Simulation summary

At the r2SCAN, with a core hole level, Ho2AlSi2 (#71) shows an average Al 2p3/2 binding energy (core-hole method) of 72.36 eV and a site-to-site spread in Al 2p3/2 binding energy (max − min) of 0.00 eV. At the r2SCAN, with a core hole level, Li5Rh2AlSi2 (#160) (element: Al) shows an average Al 2p3/2 binding energy (core-hole method) of 72.55 eV and a site-to-site spread in Al 2p3/2 binding energy (max − min) of 0.00 eV.